Crystal	Symmetry	Case	Functional	Remark	Result
CsCdBrCl2	P4/mmm	-	LAK	doubtful: the cell and its end members may not have kept one structure	mixing enthalpy with respect to Pm-3m CsCdCl3 and Pm-3m CsCdBr3 6.051 meV atom⁻¹
MnP-type ZrTe	-	-	mBEEF	-	density of states N(E) averaged over approximately EF ± 0.4 eV 0.455 states/eV per atom
Cd3Mg2ZnSe5Te	Cm	-	DFT-HSE06	-	cell volume per atom 28.1 Å^3/atom
nickel indium tantalum oxide (Ni2InTaO6)	R3	point defect Se_O (site 1 of 2), 1 in every 24 substituted	MS-PBEl	-	total magnetization of the cell 0.000 μB; largest local spin magnetic moment μ_spin 1.624 μB
Cs2SeTeS	Cc	-	HSEsol	doubtful: it includes the strain energy of another functional's geometry	mixing enthalpy with respect to Cmc21 Cs2SeS2 and Cmc21 Cs2SeTe2 18.27 meV atom⁻¹
Hg2SiTe4	I-42m	-	PET-MAD-S 1.6 (machine-learned potential)	-	C44 19.35 GPa; Poisson's ratio from the Hill-averaged bulk and shear moduli 0.297; polycrystalline longitudinal elastic wave velocity vl 2.497 km/s; vt (polycrystal) 1.341 km/s; Debye temperature ΘD from the average sound velocity 136.5 K
NbV4Mn5 intermetallic	P4/mmm	(110) surface, 4.1 Å thin film	DFT-PBEsol	doubtful	calculated E_gap 0.00 eV
Fe2CoPtNi8 intermetallic	P2/m	-	DFT-PBEsol	-	density of states N(E) averaged over approximately EF ± 0.4 eV 1.083 states/eV per atom; spin polarization near EF -49.02 %; largest local spin magnetic moment μ_spin 2.804 μB